According to DFT (r2SCAN), a substitutional oxygen impurity at the nitrogen site (next to 1 Si) in HfGe4SiN8 (#160) (substitution level 1/32) has an energy of substitution of -1.99 eV.
According to hybrid DFT (HSE06), the (0001) surface of Pd3Zn2Al2 (R-3m) (20.4 Å film) (remark: doubtful: it includes the strain energy of another functional's geometry) has a surface energy of 1.14 J/m^2.